Calculated properties

antipolar orthorhombic Hf$_{0.5}$Zr$_{0.5}$O$_{2}$ (space group Pbca) in which gallium and scandium substitute for 3.12% and 3.12% of the cations, respectively, and 1.56% of the oxygen sites are left empty to compensate, zero external stress, random alloy modelled by one Hf$_{15}$Zr$_{15}$GaScO$_{63}$ SQS by r2SCAN+rVV10 => unit-cell volume per cation site 33.16 Å^3
amorphous SiO$_{2}$ surface with Si-CH$_{3}$ species at an areal density of 4.1 nm⁻², reacted NF3 (split into CH3F2N (with CH3 from the slab, with no bond to the surface) and F (on Si)), adsorbed at a surface density of 0.69 × 10¹⁴ per cm² by r2SCAN on r2SCAN+rVV10 geometries (remark: one small patch, and a learned potential made the glass; other products may be lower) => vacuum-level shift upon adsorption (vs. the adsorbate-free surface) 0.02 eV
Ti-site-substituted SrTiO$_{3}$ in the perovskite structure (4 Sn per 8 f.u.), one quasi-random cell, stress-free, space group Cc, pseudocubic axes a ≤ b ≤ c, single domain at 0 K and fixed strain by DFT-PBEsol (remark: the same calculation in r2SCAN+rVV10 missed its lab check; seems to include a switch that may be irreversible; the cell is polar, so this may be a frozen ferroelectric's response; its symmetry isn't settled; omits the quantum motion that keeps real SrTiO3 non-polar) => ΔD/(ε$_{0}$ ΔE) along a between E = ±1 MV/cm 91.1, P$_{ind}$ at 1 MV/cm along the less polarizable of +a and −a 4.35 μC/cm², energy storage density (ESD) at 1 MV/cm in the stiffer of the ±a directions 2.01 J/cm³, field-induced polarization along a at 1 MV/cm (softer sense) 11.61 μC/cm², energy stored per unit volume at 1 MV/cm along a, in the more easily polarised sense 3.63 J/cm³
the reaction SiH3SiH2SiH2* → SiH3SiH2* + SiH2* on Si-terminated tetragonal WSi2(112) by RPBE//rev-vdW-DF2 => E$_{TS}$ − E$_{IS}$, with the adsorbed reactant as initial state 0.79 eV
polar orthorhombic (Pca21) HfO2 with Sc on 6.25% of the cation sites and compensating vacancies on 1.56% of the O sites, (001) film at +2% biaxial strain, one quasi-random Hf30Sc2O63 cell, single domain, axis 1 the long one and 3 along the polarization as counted from fluorite by r2SCAN+rVV10 (remark: not checked against measurements) => elastic stiffness C$_{44}$ 86 GPa, elastic stiffness C$_{55}$ 73 GPa, elastic stiffness C$_{66}$ 108 GPa
gas-phase IrOCl$_{4}$ fragmenting into IrOCl$_{3}$ and atomic chlorine by PBE0-D3(BJ)//ωB97X-D3(BJ) (remark: not checked against measurements) => bond dissociation energy (BDE) at 0 K 1.51 eV
Si nitride Si-N bond cleavage by OH⁻ (Si(NH$_{2}$)F$_{2}$-N(SiH$_{3}$)$_{2}$ cluster, aqueous phase), associative pathway, 3 additional explicit waters, etchant concentration 1 mol/L by r2SCAN-D4/SMD//B3LYP-D4 (remark: this method missed its lab check; in ωB97M-V/SMD it lies below a neighboring minimum, so is no barrier from that side) => Gibbs free energy change at 25 °C from the separated reactants to transition state 4 (H-transfer step) -13.3 kJ/mol
atomic I adsorbed on Al/Ni-terminated NiAl(110) precovered with 7.5 Cl per nm², 0.94 nm² cell by optB88-vdW//rev-vdW-DF2 (remark: the same calculation in rev-vdW-DF2 missed its lab check on clean surfaces) => energy of adsorption (negative = exothermic) -2.69 eV, adsorption energy difference from the bare surface (positive if weaker) -0.02 eV
gaseous WCl5(NEtMe), name: pentachloro(ethylmethylamido)tungsten by binary-encounter-Bethe (BEB) theory on Hartree-Fock orbitals with an ωB97M-V threshold (remark: not checked against measurements; Hartree-Fock's electronic state may differ from DFT's) => Maxwellian EII rate coefficient at kT_e = 2 eV 4.4e-16 m³/s, Maxwellian EII rate coefficient at kT_e = 3 eV 4.3e-15 m³/s, Maxwellian EII rate coefficient at kT_e = 5 eV 3.2e-14 m³/s, Maxwellian EII rate coefficient at kT_e = 10 eV 1.8e-13 m³/s
gas-phase dissociation Ta(NtBu) → Ta + NtBu by PBE0-D3(BJ)//ωB97X-D3(BJ) (remark: not checked against measurements; an atom's spin-orbit lowering may be too small) => bond dissociation energy (BDE) at 0 K 5.68 eV
gas-phase dissociative ionization e⁻ + InMe(OEt) → InMe⁺ + OEt + 2 e⁻ by B2GP-PLYP-D3(BJ)//ωB97X-D3(BJ) (remark: not checked against measurements; a structure keeps a stray imaginary mode) => 0 K thermochemical threshold energy 9.16 eV
a-SiOCN containing 11 at.% H (Si$_{40}$O$_{40}$N$_{18}$C$_{10}$H$_{14}$ cell), one Xe atom, site of lowest insertion energy in one supercell, nearest atom of the unperturbed glass 2.82 Å from its center, tightest contact Xe–H 2.84 Å by r2SCAN+rVV10 (remark: not checked against measurements; the glass is a bond-switching model) => incorporation energy E$_{inc}$ (free-gas reference, negative means bound) -0.20 eV, zero-point correction to the dissolution energy 0.01 eV
P21/c Hf$_{0.5}$Zr$_{0.5}$O$_{2}$ co-doped with 6.25% Nb on the cation sublattice and 3.12% N on the anion sublattice, zero external stress, random alloy modelled by one Hf$_{15}$Zr$_{15}$Nb$_{2}$O$_{62}$N$_{2}$ SQS by r2SCAN+rVV10 => effective coordination number of O 3.4, average bond distance of O to its bonded neighbors 2.130 Å, effective coordination number of N 3.6, average bond distance of N to its bonded neighbors 2.113 Å
diamond cubic Si, substitutional Al impurity, charge -1, Td symmetry, atom: the defect's Al, with 4 Si as neighbours by HSE06 at r2SCAN's lattice => Einstein wavenumber ν̃_E in the stiffest direction with the remaining atoms held fixed (supercell of 64 sites, one k-point) 352 1/cm
Ga-substituted polar orthorhombic ZrO$_{2}$ with Ga on 6.25% of cation sites and 1.56% of the O sites vacant to compensate it, (001)-oriented film at +3% biaxial strain, single Zr$_{30}$Ga$_{2}$O$_{63}$ special quasirandom structure by r2SCAN+rVV10 (remark: the polar phase is strongly distorted) => mean Z* of Ga 3.43 e, mean Z* of Zr 5.33 e, mean Z* of O -2.65 e
aqueous reaction with reactants H$_{2}$O and SiCl(OH)$_{2}$(OSiH$_{3}$) and products HCl and Si(OH)$_{3}$(OSiH$_{3}$), undissociated solutes at 1 mol L⁻¹ in pure water, no explicit solvent molecules by ωB97M-V/C-PCM//B3LYP-D4 (remark: checked against only a few measurements) => Gibbs free energy change for the reaction at 25 °C -17.3 kJ/mol
Al$_{3}$YN$_{4}$ (space group Cm), Si atom occupying an Al lattice site, ordered-alloy cell, site 2a, N coordination number 4, mean interatomic distance to these N atoms 1.96 Å by r2SCAN with HSE06 band edges (remark: a charge may not be stable; a further charge may be stable; this method missed its lab check) => highest stable charge q 1 e, lowest stable charge state -1 e
H diffusing outward at the Ru(0001) surface, H coverage 10.5 atoms/nm² (6 per cell), most weakly bound atom moving from its most stable subsurface site (depth ≤ 2.15 Å) to its most stable surface site, the rest staying adsorbed by rev-vdW-DF2 (remark: not checked against measurements; the saddle leads to a state with another adatom moved) => ZPE-uncorrected overall barrier 0.06 eV
an O vacancy with added H near the interface of amorphous SiO2 on amorphous InGaZnO4 (model 2), 1.3 Å into the amorphous InGaZnO4 from interface 2 by DFT-HSE06 (remark: one site in one model; the passivant doesn't stay bonded at the defect; its depth differs with its charge) => net magnetic moment (spin only) in charge state +3 0.00 μ_B, H–O bond length, the shortest bond of the H atom, in charge state +3 0.993 Å, q$_{IAO}$(H), charge state +3 0.37 e
baddeleyite-type HfO$_{2}$, Ti interstitial, μ$_{tot}$(q = +1) = 1 μB, μ$_{tot}$(q = 0) = 0 μB by HISS (remark: the spin is unsure; such values missed their lab check) => Franck–Condon energy E$_{FC}$ in final charge state +1, from the ground-state geometry of initial charge state 0 0.97 eV, Huang-Rhys parameter for charge state +1, from the relaxed geometry of charge state 0 29, energy of the effective phonon mode at charge +1, 1D configuration coordinate for the +1/0 transition 27 meV, Franck–Condon energy E$_{FC}$ in final charge state 0, from the ground-state geometry of initial charge state +1 0.82 eV, Huang-Rhys parameter for charge state 0, from the relaxed geometry of charge state +1 24, energy of the effective phonon mode at charge 0, 1D configuration coordinate for the +1/0 transition 26 meV
gas-phase dissociation TiCl(OMe)3 → Ti(OMe)3 + Cl by r2SCAN-D4//ωB97X-D3(BJ) (remark: not checked against measurements) => bond dissociation energy (BDE) at 0 K 4.56 eV
atomic F adsorbed on Mo/Si-terminated tetragonal MoSi2(110) by detailed balance with unit sticking on RPBE//rev-vdW-DF2 (remark: the same calculation in rev-vdW-DF2 missed its lab check on binding energies) => log10 of the desorption rate constant in s⁻¹ at 200 °C -32.8, log10 of the desorption rate constant in s⁻¹ at 300 °C -24.6, log10 of the desorption rate constant in s⁻¹ at 400 °C -18.8
single Mo atom on freestanding 1T-ZrS$_{2}$ monolayer with one S vacancy in the top S layer by RPBE on r2SCAN+rVV10 geometries (remark: the same calculation in r2SCAN+rVV10 missed its lab check) => binding energy at the global-minimum site with respect to the free atom, positive if bound 3.66 eV, energy at the most stable site relative to an adatom on the pristine sheet -0.03 eV
the gas-phase reaction BMe3 + HF → BMe2F + CH4 by ωB97M-V//PBE0-D3(BJ) => ΔH(298 K) of reaction -150.2 kJ/mol, Δ$_{r}$G (298 K, 1 bar) -149 kJ/mol, Δ$_{r}$G (500 K, 1 bar) -148 kJ/mol, Δ$_{r}$G (700 K, 1 bar) -147 kJ/mol
electron-attachment-induced cleavage of vapor-phase SnHBr$_{3}$ into neutral SnBr$_{3}$ and the atomic hydrogen anion by r2SCAN-D4//ωB97X-D3(BJ) (remark: not checked against measurements) => 0 K thermochemical threshold energy 1.97 eV
perovskite CaHfO3, (001) film at 0% biaxial strain, space group Pnma, pseudocubic axes a ≤ b, single domain at 0 K and fixed strain by r2SCAN+rVV10 with PBEsol's Born charges and ε∞ (remark: not checked against measurements; functionals give different space groups) => directionally averaged static relative permittivity ε$_{r}$ 27.4, static relative permittivity along the film normal 23.5, static dielectric tensor component ε$_{aa}$ 23.2, static permittivity in the b direction 35.4, static k value in the c direction 23.5
Ni$_{2}$YB$_{2}$ (space group C2/c), structure optimized with r2SCAN, axes chosen so that a > c > b by LAK + Boltzmann transport with a constant mean free path (remark: the same calculation in r2SCAN missed its lab check; so anisotropic that a polycrystal's value can lie far from the mean) => Hall carrier density at 295 K from the absolute value of the average Hall coefficient 11.3 ×10²² cm⁻³, Hall mobility per nanometre of carrier mean free path (T = 295 K) 0.347 cm² V⁻¹ s⁻¹
ZrN (space group Fm$\bar{3}$m), H trapped at a vacancy of N, nearest neighbors of H: 6 Zr by DFT-r2SCAN => partial charge on hydrogen from Bader analysis -0.93 e, H Bader volume 7.4 Å^3
non-crystalline Al$_{2}$O$_{3}$ carrying 7.2 OH per nm² of surface, surface Al atom (bonded to 5 O, and to N of the adsorbate; 1.8 Å below the adsorbate-free surface's top heavy atom) beside intact adsorbed Mo(NMe2)4, adsorbed at a surface density of 0.90 × 10¹⁴ per cm² by r2SCAN on r2SCAN+rVV10 geometries (remark: one small patch, and a learned potential made the glass; the surface is metastable, as it has a lower form; at best metastable, as a reacted form is lower) => ground-state Bader charge of Al 2.50 e, Bader charge on core-ionised Al, counting the hole's positive charge 2.90 e
amorphous indium gallium zinc oxide with an atomic ratio of In:Ga:Zn = 1:3:2, O atom (bonded to 3 Ga at 1.87 to 2.04 Å), pristine, quenched model 2 by r2SCAN with semicore states (remark: such values missed their lab check; a learned potential made the glass) => nuclear quadrupole coupling constant C_Q of ¹⁷O 4.53 MHz
amorphous Ga-Zn mixed oxide with a molar Ga-to-Zn ratio of 1:1, Zn atom (neighbours O at 1.93, 1.94, 1.96 and 2.33 Å; nearest metal Zn at 2.89 Å; 2.58 Å from the defect) at interstitial H (charge +1; as a hydroxyl; nearest metals Ga at 2.4 Å, Ga at 2.6 Å, Zn at 2.6 Å, Zn at 2.6 Å and Zn at 2.6 Å) by LAK on r2SCAN geometries (remark: such values missed their lab check; a learned potential made the glass; includes a lasting rearrangement of the glass) => nuclear quadrupole coupling constant C_Q of ⁶⁷Zn 40.9 MHz, EFG asymmetry parameter η 0.33
pristine iridium (111) substrate, Ir atom (bonded to 6 C, and to 3 Ir of the surface) of intact adsorbed (1,3-cyclohexadiene)(methylcyclopentadienyl)iridium, adsorbed at a surface density of 0.98 × 10¹⁴ per cm² by RPBE ΔSCF on r2SCAN+rVV10 geometries (remark: its lab check passed, but had no case like this; partly dissociated, with a bond stretched by over 18%; less sure for a transition metal in a compound) => Ir 4f7/2 core-level binding energy relative to E$_{F}$ (calibrated against one experimental peak) 61.20 eV, iridium 4f7/2 core-electron binding energy shift (ΔCEBE) from the same level in the substrate 0.39 eV